Simulation summary

Task: estimate the PBEsol result for a (100) slab of Ni3Cu in Imm2, No. 44 (3.7 Å film).
Answer: WF 4.6 eV

Task: estimate the r2SCAN result for a neutral vacant strontium site in Sr2CoCuP2 in P-6m2, No. 187 (24-atom cell).
Answer: mean radial displacement of the defect's first coordination shell (positive outward) 0.002 Å and maximum atomic displacement in the host lattice 0.127 Å

Task: estimate the B3LYP result for NaAgO in Cmme.
Answer: calculated maximum bandgap in the neighbourhood of the Fermi energy 2.462 eV and calculated energy gap between occupied and unoccupied states 2.462 eV

Q: What does r2SCAN give for a (110) slab of PdAu2Sn2Sb2 in C2/m, No. 12 (7.9 Å film)?
A: The WF is 4.5 eV.